First-principles data

[MACE-MPA-0 (machine-learned potential)] AlAg₆Co [P4/mmm], (001) in-plane biaxial strain of +1.5%: energy relative to the unstrained cell = 1.912 meV/atom, mean in-plane stress, positive in tension = 1.152 GPa
[PET-MAD-S 1.6 (machine-learned potential)] GaBP₂ [P3m1], (112̄0) in-plane biaxial strain of -0.8%: energy relative to the unstrained cell = 1.742 meV/atom, mean in-plane stress, positive in tension = -2.282 GPa
[PET-OMAD-S+D3(BJ) (machine-learned potential)] wurtz-stannite GaCd₂AgS₄, uniaxial strain ∥ [001]: -3.6%, transverse dimensions constant: energy relative to the unstrained cell = 10.10 meV/atom, uniaxial stress, positive in tension = -4.074 GPa
[MACE-MPA-0+D3(BJ) (machine-learned potential)] cubic double perovskite NbYBa₂O₆, under uniaxial strain of +0.5% in the [111] direction: energy relative to the unstrained cell = 0.192 meV/atom, uniaxial stress, positive in tension = 0.790 GPa